GGA-PBEsol gives Y3Zn2Ga [P-3m1] (+0.8% (0001) biaxial strain) a computed band gap of 0.00 eV.
SOGGA gives wurtzite-stannite Ag2HgSnSe4 ([001] axis strained by +2%, remaining dimensions unchanged) a computed band gap of 0.00 eV.
WC predicts that CoPd4Al5 [P4/mmm] has a computed band gap of 0.00 eV.
HSE gives Ni2AgCu5 [Pmm2] (under uniaxial strain of -2% in the [100] direction) a computed band gap of 0.00 eV.
HSE predicts that Ti3Sn [Pm-3m] has a computed band gap of 0.00 eV.
GW (G₀W₀@HSE06) predicts that Cd3ZnSeTe3 [P3m1] has a computed band gap of 1.67 eV.
WC gives Ga4Si2TeSe [I-4] (at 1 GPa) a computed band gap of 0.63 eV.
GGA-PBEsol predicts that CoPt2Ni3Si6 [P4mm] (under uniaxial strain of +1% in the [110] direction) has a computed band gap of 0.00 eV.
r2SCAN+rVV10 gives TaWMo2Se8 [P-6m2] (-3% (0001) biaxial strain) a computed band gap of 0.00 eV.
HSE gives 15R-ZnS a computed band gap of 3.44 eV. Measurements on ZnS (phase not stated) find a band gap of 3.6 eV (300 K).
GGA-PBEsol gives Pb2CdS2Se [Immm] a computed band gap of 0.27 eV.
HSE gives FrRbMnF5 [Pmmm] a computed band gap of 4.19 eV.
HSEsol predicts that Pb4CdS3Se2 [I4/mmm] has a computed band gap of 0.76 eV.
HISS gives RhCu4Al5 [C2/m] a computed band gap of 0.00 eV.
HSE gives CsInVCl6 [P312] (spins up-up-down-down) a computed band gap of 2.42 eV.
r2SCAN+rVV10 predicts that FeBr3 [R-3] (at a pressure of 0.5 GPa) has a computed band gap of 1.07 eV.